Q: What does r²SCAN give for the perfect dislocation with an angle of 60° between Burgers vector and line direction in zinc selenide [F-43m] (Burgers vector 1/2⟨110⟩, line along ⟨110⟩, glide plane (111), core structure: glide set, with a 5/7 ring and a single period, dipole array with cores 20 Å apart) (remark: the same calculation in HSE06 missed its lab check)?
A: The highest occupied electronic state of the two cores, referenced to the bulk valence band edge (bulk E_g = 1.88 eV) is 1.05 eV and the E_LUMO − E_VBM(bulk), lowest over both cores (bulk E_g = 1.88 eV) is 1.23 eV.

Task: estimate the HSE06 on r²SCAN geometries result for the perfect screw dislocation in BAs [F-43m] (Burgers vector 1/2⟨110⟩, line along ⟨110⟩, lowest core structure found, dipole array with cores 17 Å apart) (remark: this method missed its lab check).
Answer: highest occupied electronic state referenced to the bulk valence band edge (bulk E_g = 1.84 eV) 0.11 eV and lowest unoccupied state above the bulk valence band maximum, for a bulk band gap of 1.84 eV 1.38 eV

Task: estimate the dielectric-dependent r²SCAN hybrid on r²SCAN geometries result for 90° Shockley partials in aluminum arsenide [F-43m] (Burgers vector 1/6⟨112⟩, line along ⟨110⟩, glide plane (111), core structure: glide set, with the double-period reconstruction, dipole array with cores 20 Å apart) (remark: the same calculation in HSE06 missed its lab check).
Answer: highest occupied electronic state of the two cores, referenced to the bulk valence band edge (bulk E_g = 2.35 eV) 0.82 eV and E_LUMO − E_VBM(bulk), lowest over both cores (bulk E_g = 2.35 eV) 1.85 eV

Task: estimate the r²SCAN result for the full screw dislocation in silicon carbide [F-43m] (Burgers vector 1/2⟨110⟩, line along ⟨110⟩, core structure: glide set, reconstructed with a double period, dipole array with cores 15 Å apart) (remark: the same calculation in HSE06 missed its lab check).
Answer: highest occupied electronic state referenced to the bulk valence band edge (bulk E_g = 1.72 eV) 0.28 eV and lowest unoccupied state above the bulk valence band maximum, for a bulk band gap of 1.72 eV 1.72 eV

Task: estimate the HSE06 on r²SCAN geometries result for the sessile 1/6⟨20-23⟩ partial bounding an I1 basal stacking fault in aluminum nitride [P6₃mc] (partial with b = 1/6⟨2-203⟩ bounding a (0001) stacking fault, ξ ∥ ⟨11-20⟩, lowest-energy core of those found, dipole supercell with cores 16 Å apart) (remark: this method missed its lab check).
Answer: highest occupied electronic state of the two cores, referenced to the bulk valence band edge (bulk E_g = 5.59 eV) 2.04 eV and E_LUMO − E_VBM(bulk), lowest over both cores (bulk E_g = 5.59 eV) 3.72 eV